| Crystal | Case | Functional | Remark | Result |
|---|---|---|---|---|
| interstitial O in amorphous InGaZnO4 (cooled at 270 K/ps) | at a site where it rests at charge 0 as a peroxide ion, with O bonded to Ga at 1.98 Å, Ga at 2.12 Å, and O bonded to In at 2.09 Å, In at 2.22 Å | r2SCAN | a learned potential made the glass; not checked against measurements, and a related check on crystals missed; a single hole may be bound too weakly; one site in one model; a lower form of another sort isn't counted | (0/−) defect level below the bottom of the conduction band 0.80 eV; (0/−) defect level above the top of the valence band 0.44 eV |
| amorphous indium gallium zinc oxide (In:Ga:Zn = 1:1:2 in atomic ratio) with interstitial hydrogen | 162-atom sample no. 5 | HSE06 | a learned potential made the glass; not checked against measurements; the RPA puts such levels lower in energy | energy below the CB edge at which the formation energies of the most stable +1 site and the most stable -1 site cross (hydride only for charge -1) -0.90 eV; Ec − E(+1/-1), lowest-energy site for each charge state -0.75 eV |